Calculated properties

DFT (r2SCAN) run on NbTiH₄ [R3̄m, no. 166] finished: theoretical bandgap energy = 0.00 eV